* Ag3AsMg2O6 (space group P3112, no. 151): r²SCAN shear modulus G 47 GPa, Young's modulus E 126 GPa
* Mg3FeO4 (space group Pm-3m): r²SCAN+U shear modulus G 84 GPa, Young's modulus E 217 GPa
* Mg5Rh3Zr2 (space group P4/mmm, no. 123): r²SCAN shear modulus G 34 GPa, Young's modulus E 87 GPa
* Li2ZrTeO6 (space group R3): r²SCAN shear modulus G 97 GPa, Young's modulus E 235 GPa
* Cd3Sb2I6 (space group P-3m1): r²SCAN+rVV10 shear modulus G 10 GPa, Young's modulus E 26 GPa
* InIrSn (space group F-43m, no. 216): r²SCAN shear modulus G 37 GPa, Young's modulus E 101 GPa
* ordered Ta0.5Nb0.5N (space group P-6m2, no. 187): r²SCAN shear modulus G 222 GPa, Young's modulus E 549 GPa
* Au4KLa2 (space group I4/mmm, no. 139): GGA-PBEsol shear modulus G 17 GPa, Young's modulus E 43 GPa
* LiTm2PS2 (space group P-3m1): r²SCAN shear modulus G 40 GPa, Young's modulus E 100 GPa
* D019 Fe3Sn (space group P63/mmc, no. 194): r²SCAN shear modulus G 51 GPa, Young's modulus E 134 GPa
* HfIr5Ti2 (space group Amm2, no. 38): r²SCAN shear modulus G 124 GPa, Young's modulus E 323 GPa
* Ge2Sc2Te5 (space group P-3m1, no. 164): r²SCAN+rVV10 shear modulus G 23 GPa, Young's modulus E 57 GPa